{"formula": "Mn₃Sn₂O₂", "sg": "R3̄m", "xc": "GGA-PBEsol", "formation energy from the elements [eV atom⁻¹]": -0.68}
{"formula": "MgTaRuIr", "sg": "F4̄3m", "xc": "MACE-MPA-0 (machine-learned potential)", "formation energy from the elements [eV atom⁻¹]": -0.54}
{"formula": "TiNiAl", "sg": "P6₃/mmc", "xc": "GGA-PBEsol", "formation energy from the elements [eV atom⁻¹]": -0.52}
{"formula": "Ca₂LaYAl₄Si₄", "sg": "C2/m", "xc": "SOGGA11", "remark": "doubtful: it includes the strain energy of another functional's geometry", "formation energy from the elements [eV atom⁻¹]": -0.58}
{"formula": "W₂Cu₅Pt₇Au₂", "sg": "I4̄2m", "xc": "MS1", "remark": "doubtful: it includes the strain energy of another functional's geometry", "formation energy from the elements [eV atom⁻¹]": -0.09}
{"formula": "Cd₅Pb₂Se₇", "sg": "R3m", "xc": "AM05", "remark": "doubtful: it includes the strain energy of another functional's geometry", "formation energy from the elements [eV atom⁻¹]": -0.50}
{"formula": "PuNi₃", "sg": "Pm3̄m", "xc": "SevenNet-l3i5 (machine-learned potential)", "formation energy from the elements [eV atom⁻¹]": -0.06}
{"formula": "YHfTaO₆", "sg": "P3̄1c", "xc": "SevenNet-l3i5 (machine-learned potential)", "formation energy from the elements [eV atom⁻¹]": -3.31}
{"formula": "FeCoGa", "sg": "P3m1", "xc": "r²SCAN", "remark": "doubtful: it includes the strain energy of another functional's geometry", "formation energy from the elements [eV atom⁻¹]": -0.11}
{"formula": "Ag₈Al₃Ga₃", "sg": "Pm", "case": "Pm order with 42% unlike pairs", "xc": "r2SCAN+D4+SOC", "remark": "doubtful: it includes the strain energy of another functional's geometry", "formation energy from the elements [eV atom⁻¹]": 0.00}
{"formula": "CuScSeTe", "sg": "R3m", "xc": "PET-OMat-S+D3(BJ) (machine-learned potential)", "formation energy from the elements [eV atom⁻¹]": -0.70}
{"formula": "SrCa₃Po₄", "sg": "Pm3̄m", "xc": "PET-MAD-S 1.6 (machine-learned potential)", "formation energy from the elements [eV atom⁻¹]": -1.65}
{"formula": "Ni₄TiSi₃", "sg": "Cmm2", "xc": "MACE-MPA-0 (machine-learned potential)", "formation energy from the elements [eV atom⁻¹]": -0.44}
{"formula": "Mo₂TiSe₃Te₃", "sg": "P3m1", "xc": "r2SCAN+rVV10", "formation energy from the elements [eV atom⁻¹]": -0.49}
{"formula": "SrNbPO₂", "sg": "P4/mmm", "xc": "HSE", "remark": "doubtful: it includes the strain energy of another functional's geometry", "formation energy from the elements [eV atom⁻¹]": -2.00}
{"formula": "Li₂HgSiSe₄", "sg": "Pmn2₁", "xc": "WC", "remark": "doubtful: it includes the strain energy of another functional's geometry", "formation energy from the elements [eV atom⁻¹]": -0.71}
{"formula": "Sc₂Co₃Sn₂", "sg": "R3m", "xc": "GGA-PBEsol", "formation energy from the elements [eV atom⁻¹]": -0.50}
{"formula": "MnGa₂BiO₈", "sg": "Cmmm", "xc": "r2SCAN+rVV10", "remark": "doubtful: it includes the strain energy of another functional's geometry", "formation energy from the elements [eV atom⁻¹]": -1.61}
{"formula": "Lu3InC", "sg": "Pm-3m", "xc": "r²SCAN", "formation energy from the elements [eV atom⁻¹]": -0.73}
{"formula": "LaPtSbO₆", "sg": "P312", "xc": "GGA-PBEsol", "formation energy from the elements [eV atom⁻¹]": -1.82}
{"formula": "K₂H₂Te", "sg": "C2/c", "xc": "AM05", "formation energy from the elements [eV atom⁻¹]": -0.66}
{"formula": "Fe₃In", "sg": "Fm3̄m", "xc": "WC", "formation energy from the elements [eV atom⁻¹]": 0.17}
{"formula": "SnSiO₃", "sg": "Cmcm", "xc": "HSE", "remark": "doubtful: it includes the strain energy of another functional's geometry", "formation energy from the elements [eV atom⁻¹]": -1.91}
{"formula": "LaVS₄", "sg": "I4₁/a", "xc": "SevenNet-0 (machine-learned potential)", "formation energy from the elements [eV atom⁻¹]": -1.24}